| Crystal | Symmetry | Case | Theory | Remark | Surface energy per unit area [J m-2] |
|---|---|---|---|---|---|
| tantalum molybdenum carbide Ta₂MoC₃ | Immm, no. 71 | (1 5 0) facet | r2SCAN | - | 1.79 |
| La2Ni4Ge3As | P4mm | (103) surface, no spin | r2SCAN | - | 1.03 |
| Ge₂Te₃(0 0 1) surface | C2/m, no. 12 | - | r²SCAN+rVV10 | - | 0.12 |
| MgBe₈Cd₇Si₁₆As₃₂(1 0 0) surface | I4̄, no. 82 | - | r2SCAN | - | 0.75 |
| LuGa₃(NO₂)₄(NO₃)₁₆(1 1 0) surface | I4̄, no. 82 | - | r²SCAN+rVV10 | may be polar | 0.34 |
| Ca3Bi2O | Pbam | (011) surface | r2SCAN | - | 0.55 |
| intermetallic Hf₆PtAl₂(112̄1) surface | P6̄2m, no. 189 | - | r2SCAN | - | 1.95 |
| Ba₂MgSi₂O₇(1 0 2) surface | P4̄2₁m, no. 113 | - | r2SCAN | - | 1.03 |